Crystal & Case & Method & Remark & Result \\
\hline
near-interface V_O–N defect in the m-HfO$_{2}$(001)/a-SiO$_{2}$ stack & interface 1, 0.7 Å deep in the monoclinic HfO$_{2}$ & hybrid DFT (HSE06) & one site in one model; this method missed its lab check & isotropic 14N hyperfine parameter at the most spin-polarized atom in charge state 0 26.7 MHz \\
near-interface Ga dangling bond (3 × N back bonds) with OH added, Si$_{3}$N$_{4}$ on polar Al$_{0.25}$Ga$_{0.75}$N faces & interface 1: metal-face Al$_{0.25}$Ga$_{0.75}$N(0001)/Si$_{3}$N$_{4}$, 0.6 Å into Al$_{0.25}$Ga$_{0.75}$N & hybrid DFT (HSE06) & one site in one model; the passivant also bonds to other atoms; its depth differs with its charge; this method missed its lab check & isotropic 14N hyperfine parameter at the most spin-polarized atom in charge state +1 23.2 MHz \\
near-interface Ga vacancy, HfO$_{2}$ on (0001) GaN & d = 6.1 Å from interface 1 into GaN, (0001) Ga-face of GaN abutting HfO$_{2}$, NN: 4 N & hybrid DFT (HSE06) & one site in one model; this method missed its lab check & isotropic 14N hyperfine parameter at the most spin-polarized atom in charge state -2 35.4 MHz \\
N replacing O, plus added H, near the interface of an amorphous HfO$_{2}$ layer on amorphous InGa$_{3}$Zn$_{2}$O$_{8}$ & depth in a-InGa$_{3}$Zn$_{2}$O$_{8}$ = 2.3 Å, relative to interface 1 & hybrid DFT (HSE06) & one site in one model; this method missed its lab check & isotropic 14N hyperfine parameter at the most spin-polarized atom in charge state +1 45.2 MHz \\
N_O defect near the interface between amorphous Al$_{2}$O$_{3}$ and the amorphous InGaZn$_{4}$O$_{7}$ beneath it & 0.3 Å from interface 1 in a-Al$_{2}$O$_{3}$, coordinated by 1 Al, 1 Ga and 2 Zn & hybrid DFT (HSE06) & one site in one model; this method missed its lab check & isotropic 14N hyperfine parameter at the most spin-polarized atom in charge state +2 33.0 MHz \\